| crystal | space group | case | functional | remark | result |
|---|---|---|---|---|---|
| magnesia | Fm-3m, No. 225 | Mg-site vanadium, N↑ − N↓ equivalent to 2 μB at q = +1 and 3 μB at q = 0 | DD-r2SCAN | - | generalized coordinate change ΔQ, charge states +1/0 1.11 amu^½ Å; maximum atomic displacement between charge states +1 and 0 0.10 Å |
| wurtzite gallium(III) nitride | - | Ta interstitial (Ta_i), N↑ − N↓ equivalent to 0 μB at q = +3 and 1 μB at q = +2 | hybrid DFT (HSE06) | the same atoms are lower as another defect | generalized coordinate change ΔQ, charge states +3/+2 4.15 amu^½ Å; maximum atomic displacement between charge states +3 and +2 0.28 Å |
| hafnium zirconate | Pc, No. 7 | Hf-site Ag (AgHf), N↑ − N↓ equivalent to 1 μB at q = 0 and 0 μB at q = -1 | DFT (r2SCAN) | - | generalized coordinate change ΔQ, charge states 0/-1 2.14 amu^½ Å; maximum atomic displacement between charge states 0 and -1 0.23 Å |
| α-aluminium oxide | R-3c, No. 167 | Mg–H defect pair (Mg_Al–H_i), N↑ − N↓ equivalent to 2 μB at q = +2 and 1 μB at q = +1 | HISS | it has rearranged away from the named sites; one charge is never the lowest (negative U) | generalized coordinate change ΔQ, charge states +2/+1 1.69 amu^½ Å; maximum atomic displacement between charge states +2 and +1 0.19 Å |
| dangling O bond (O bonded to only one Al) near the amorphous Al2O3/single-layer WSe2 interface | - | 1.2 Å into the a-Al2O3 from interface 2 | HSE06+D3(BJ) | one site in one model; one charge is only metastable; the defect moves or rebonds away from this site; includes a wider rearrangement of the stack; this method missed its lab check; includes rebonding | offset ΔQ of the potential energy minima in the configuration coordinate diagram, 0/-1 5.7 amu^½ Å |
| α-quartz SiO2 | P3221 | Ag on Si's site, net spin 1 μB at charge 0 and 0 μB at charge -1 | HISS | - | generalized coordinate change ΔQ, charge states 0/-1 11.97 amu^½ Å; maximum atomic displacement between charge states 0 and -1 0.82 Å |
| 4H-carborundum | - | Si-site Ga neighboring Si-site vanadium, hk configuration on Si sites, total magnetic moment 0 μ_B for q = 0 and 1 μ_B for q = -1 | DD-r2SCAN | - | generalized coordinate change ΔQ, charge states 0/-1 0.63 amu^½ Å; maximum atomic displacement between charge states 0 and -1 0.07 Å |
| indium gallium zinc oxide | P2/m, No. 10 | W–O defect pair (W_In–O_i), with an ordered cation distribution, In sublattice site surrounded by 6 O at 2.19 Å on average, net spin moment 1 μB when the charge is +2 and 0 μB when it is +1, in a metastable geometry when it is +1 | DFT (r2SCAN) | one charge is never the lowest (negative U) | generalized coordinate change ΔQ, charge states +2/+1 4.27 amu^½ Å; maximum atomic displacement between charge states +2 and +1 0.24 Å |
| Si2N2O | Cmc21 | Cu on Si's site, net spin 3 μB at charge 0 and 2 μB at charge -1 | HISS | - | generalized coordinate change ΔQ, charge states 0/-1 1.66 amu^½ Å; maximum atomic displacement between charge states 0 and -1 0.13 Å |
| interstitial oxygen close to the interface of a-Al2O3 on 1L MoS2 | - | 2.1 Å from interface 1 inside amorphous Al2O3, coordinated by 1 Al + 1 O in the +2 charge state and by 2 Al + 1 H in the -2 state | HSE06+D3(BJ) | one site in one model; the defect moves or rebonds away from this site; this method missed its lab check; includes rebonding | offset ΔQ of the potential energy minima in the configuration coordinate diagram, 0/-2 9.9 amu^½ Å |
| bixbyite indium sesquioxide | - | In-site Na (NaIn), In site with 6 O ligands, mean bond length 2.18 Å, net spin moment 1 μB when the charge is -1 and 0 μB when it is -2 | hybrid DFT (HSE06) | one charge is never the lowest (negative U) | generalized coordinate change ΔQ, charge states -1/-2 3.03 amu^½ Å; maximum atomic displacement between charge states -1 and -2 0.17 Å |
| O vacancy near the interface of SiO2 on Si0.25Ge0.75(001) at its own lattice constant | - | a-SiO2 side, 1.6 Å from interface 2, site with 2 Si nearest neighbors | hybrid DFT (HSE06) | one site in one model; one charge is only metastable; this method missed its lab check; includes rebonding | offset ΔQ of the potential energy minima in the configuration coordinate diagram, +1/0 17.5 amu^½ Å |
| cubic diamond (carbon) | - | Al–vacancy defect pair (AlC–VC), N↑ − N↓ equivalent to 1 μB at q = -2 and 0 μB at q = -3 | HISS | an unsure charge correction | generalized coordinate change ΔQ, charge states -2/-3 0.60 amu^½ Å; maximum atomic displacement between charge states -2 and -3 0.09 Å |
| monoclinic HfO2 | P21/c | N on O's site next to N on O's site, on the O site with 4 Hf neighbours at a mean 2.20 Å and the O site with 4 Hf neighbours at a mean 2.20 Å, net spin 0 μB at charge 0 and 1 μB at charge -1, in a metastable form at charge 0 | HISS | one charge is never the lowest (negative U) | generalized coordinate change ΔQ, charge states 0/-1 4.79 amu^½ Å; maximum atomic displacement between charge states 0 and -1 0.44 Å |
| baddeleyite (zirconium oxide) | - | O-site C (CO), O site with Zr coordination number 3 and average bond distance 2.09 Å, supercell moment 1 μB for charge +5, 0 μB for charge +4, metastable atomic arrangement for charge +4 | DD-r2SCAN | it has rearranged away from the named sites; one charge is never the lowest (negative U) | generalized coordinate change ΔQ, charge states +5/+4 3.14 amu^½ Å; maximum atomic displacement between charge states +5 and +4 0.29 Å |
| indium vacancy near the Al2O3/In0.5Ga0.5As(110) interface | - | 2.6 Å into In0.5Ga0.5As from interface 2, lower (110) face of In0.5Ga0.5As against Al2O3, site bonded to 4 As | hybrid DFT (HSE06) | one site in one model; one charge is only metastable; the defect moves or rebonds away from this site; includes a wider rearrangement of the stack; not converged with the cell's size; an unsure charge correction; this method missed its lab check; includes rebonding | offset ΔQ of the potential energy minima in the configuration coordinate diagram, +1/-1 37.4 amu^½ Å |
| wurtzite aluminium nitride | - | Al-site K (KAl), N↑ − N↓ equivalent to 0 μB at q = 0 and 1 μB at q = -1 | DFT (r2SCAN) | the spin is unsure; may be a broken-symmetry spin state | generalized coordinate change ΔQ, charge states 0/-1 1.79 amu^½ Å; maximum atomic displacement between charge states 0 and -1 0.19 Å |
| c-elemental silicon | - | Al–Pt defect pair (AlSi–PtSi), N↑ − N↓ equivalent to 0 μB at q = +1 and 1 μB at q = 0 | HISS | - | generalized coordinate change ΔQ, charge states +1/0 2.78 amu^½ Å; maximum atomic displacement between charge states +1 and 0 0.15 Å |
| beta-trisilicon tetranitride | - | P–O defect pair (P_Si–O_i), N↑ − N↓ equivalent to 1 μB at q = -2 and 0 μB at q = -3, higher-lying local minimum at q = -2 | hybrid DFT (HSE06) | it has rearranged away from the named sites; one charge is never the lowest (negative U) | generalized coordinate change ΔQ, charge states -2/-3 1.78 amu^½ Å; maximum atomic displacement between charge states -2 and -3 0.28 Å |
| interstitial oxygen close to the interface of m-ZrO2(001) with amorphous SiO2 | - | 3.6 Å into the monoclinic ZrO2 from interface 1, bonded to 1 O + 3 Zr at charge +2, bonded to 3 Zr at charge -2 | hybrid DFT (HSE06) | one site in one model; includes a wider rearrangement of the stack; the defect moves or rebonds away from this site; its depth differs with its charge; this method missed its lab check; includes rebonding | offset ΔQ of the potential energy minima in the configuration coordinate diagram, 0/-2 23.6 amu^½ Å |
| rutile (titania) | - | Ti-site Os (OsTi), N↑ − N↓ equivalent to 0 μB at q = +4 and 1 μB at q = +3 | hybrid DFT (HSE06) | an unsure charge correction; depends on the cell's size | generalized coordinate change ΔQ, charge states +4/+3 2.62 amu^½ Å; maximum atomic displacement between charge states +4 and +3 0.14 Å |
| cubic cadmium(II) telluride | - | Cd-site Pd (PdCd), N↑ − N↓ equivalent to 3 μB at q = +1 and 2 μB at q = 0 | DD-r2SCAN | - | generalized coordinate change ΔQ, charge states +1/0 5.94 amu^½ Å; maximum atomic displacement between charge states +1 and 0 0.20 Å |
| hexagonal La2O3 | P-3m1 | C on La's site, net spin 1 μB at charge -4 and 0 μB at charge -5 | DD-r2SCAN | the same atoms are lower as another defect; an unsure charge correction | generalized coordinate change ΔQ, charge states -4/-5 4.58 amu^½ Å; maximum atomic displacement between charge states -4 and -5 0.46 Å |
| zinc telluride | F-43m, No. 216 | Zn vacancy (VZn), N↑ − N↓ equivalent to 1 μB at q = -1 and 0 μB at q = -2 | HISS | - | generalized coordinate change ΔQ, charge states -1/-2 4.12 amu^½ Å; maximum atomic displacement between charge states -1 and -2 0.21 Å |
| antiferrodistortive strontium titanium oxide | - | Ti-site Co (CoTi), N↑ − N↓ equivalent to 2 μB at q = +1 and 1 μB at q = 0 | HISS | the same atoms are lower as another defect; the spin is unsure; depends on the cell's size; may include a distortion of the host itself | generalized coordinate change ΔQ, charge states +1/0 2.25 amu^½ Å; maximum atomic displacement between charge states +1 and 0 0.16 Å |
| argutite (germanium oxide) | - | Ge-site Ag (AgGe), N↑ − N↓ equivalent to 0 μB at q = +1 and 1 μB at q = 0, higher-lying local minimum at q = +1 | HISS | - | generalized coordinate change ΔQ, charge states +1/0 1.15 amu^½ Å; maximum atomic displacement between charge states +1 and 0 0.12 Å |
| cubic Sc2O3 | Ia-3 | vacancy of Sc, on the Sc site with 6 O neighbours at a mean 2.12 Å, net spin 0 μB at charge -1 and 1 μB at charge -2, in a metastable form at charge -2 | hybrid DFT (HSE06) | one charge is never the lowest (negative U) | generalized coordinate change ΔQ, charge states -1/-2 5.25 amu^½ Å; maximum atomic displacement between charge states -1 and -2 0.80 Å |
| zinc-blende GaAs | F-43m | vacancy of As next to interstitial H, net spin 1 μB at charge +1 and 0 μB at charge 0 | hybrid DFT (HSE06) | one charge is never the lowest (negative U) | generalized coordinate change ΔQ, charge states +1/0 10.32 amu^½ Å; maximum atomic displacement between charge states +1 and 0 0.90 Å |
| zinc-blende indium(III) phosphide | - | In-site Tc (TcIn), N↑ − N↓ equivalent to 2 μB at q = +2 and 1 μB at q = +1 | hybrid DFT (HSE06) | - | generalized coordinate change ΔQ, charge states +2/+1 1.44 amu^½ Å; maximum atomic displacement between charge states +2 and +1 0.04 Å |
| arsenic vacancy near the HfO2/GaAs(110) interface | - | depth 0.9 Å into GaAs from interface 1 (top GaAs(110)/HfO2 interface), bonded to 3 Ga and 1 Hf | hybrid DFT (HSE06) | one site in one model; one charge is only metastable; includes a wider rearrangement of the stack; not converged with the cell's size; this method missed its lab check; includes rebonding | offset ΔQ of the potential energy minima in the configuration coordinate diagram, +3/+1 30.5 amu^½ Å |
| zinc-blende GaSb | F-43m | Cr on Ga's site, net spin 3 μB at charge 0 and 4 μB at charge -1 | DD-r2SCAN | may be a broken-symmetry spin state | generalized coordinate change ΔQ, charge states 0/-1 2.81 amu^½ Å; maximum atomic displacement between charge states 0 and -1 0.10 Å |
| N substituting for O near the a-Al2O3/a-InGa3Zn2O8 interface | - | z = 1.2 Å into a-Al2O3 (z = 0 at interface 1), bonding neighbors: 2 Al, 1 Ga | hybrid DFT (HSE06) | one site in one model; not converged with the cell's size; this method missed its lab check; includes rebonding | offset ΔQ of the potential energy minima in the configuration coordinate diagram, +1/0 15.4 amu^½ Å |